crystal & case & theory & remark & result \\
\hline
the reaction (CH3)2NNH2* → N(CH3)2* + NH2* on Mo(110) precovered with 1.7 C6H6 per nm² & 1.75 nm² cell & harmonic transition-state theory on RPBE//rev-vdW-DF2 & may be too fast, as any rise to the separated fragments isn't counted & log10 of the rate constant of the forward reaction in s⁻¹ at 200 °C 11.5; log10 of the rate constant of the forward reaction in s⁻¹ at 300 °C 11.9; log10 of the rate constant of the forward reaction in s⁻¹ at 400 °C 12.1 \\
a-GaZnO (Ga:Zn = 5:1) & O atom (bonded to 3 Ga and 1 Zn; 3.19 Å from the defect) at interstitial H (charge -1; as a hydroxyl; nearest metals Zn at 2.5 Å, Ga at 2.5 Å, Zn at 2.6 Å, Ga at 2.8 Å and Ga at 3.0 Å) & DFT (r2SCAN) & not checked against measurements; a learned potential made the glass; metals trap two of the electrons; without the cell's charged background, about 0.2 eV higher per unit of positive charge; with the core hole its sign may differ & initial-state O 1s core-level binding energy shift relative to the O average in the defect-free film -0.21 eV; initial-state contribution to the O 1s binding energy shift, referenced to the same atom with no defect present -0.12 eV \\